DFT results

We ran HSE06 (partly with r²SCAN force constants) + T-matrix and Boltzmann transport on Mn on Si's site in 4H-SiC (space group P63mc) (4H polytype, quasi-cubic (k) Si site, charge +1, 2 unpaired electrons, no free-carrier scattering, 1e20 defects/cm³, averaged over directions) (remark: the same calculation in r2SCAN missed its lab check on dopants that give free carriers; the defect's scattering is probably a little low; leaves out scattering by the defect's spin or reorientation; from a small supercell, whose images affect the defect strongly) and found that its κL (300 K, boundary MFP 20 nm) is 25.8 W/(m·K), its κL (300 K, boundary MFP 100 nm) is 56.6 W/(m·K) and its κL (300 K, boundary MFP 1000 nm) is 113 W/(m·K).

When Rh on Mg's site in MgO (space group Fm-3m) (charge +1, no free-carrier scattering, 1e20 defects/cm³) is calculated with HSE06 (partly with r²SCAN force constants) + T-matrix and Boltzmann transport (remark: the same calculation in r2SCAN missed its lab check on dopants that give free carriers), the κL (300 K, defect mass perturbation only) is 44.9 W/(m·K).

When a substitutional O dopant (O_C) in cubic diamond (carbon) (+2 charge state, excluding phonon scattering by free carriers) is calculated with HSE06 (partly with r²SCAN force constants) + T-matrix and Boltzmann transport (remark: the same calculation in r2SCAN missed its lab check on dopants that give free carriers; from a small supercell, whose images affect the defect strongly), the κph (T = 300 K, n_def = 1 × 10¹⁷ cm⁻³) is 2600 W/(m·K), the phononic thermal conductivity at 300 K with 1 × 10¹⁸ defects per cubic centimeter is 2490 W/(m·K), the phonon contribution to the thermal conductivity at 300 K with 1 × 10¹⁹ defects per cm³ is 1940 W/(m·K), the κL at 300 K with 1 × 10²⁰ defects/cm³ is 903 W/(m·K) and the phonon heat conductivity for 1 × 10²¹ defects per cubic centimeter at 300 K is 356 W/(m·K).

We ran HSE06 (partly with r²SCAN force constants) + T-matrix and Boltzmann transport on H on O's site in rutile SnO2 (space group P42/mnm) (charge +1, no free-carrier scattering, 1e20 defects/cm³, averaged over directions) (remark: the same calculation in r2SCAN missed its lab check on dopants that give free carriers; the defect's scattering is probably a little low) and found that its lattice thermal conductivity κL at 300 K including only the force-constant perturbation of the defect is 30.3 W/(m·K).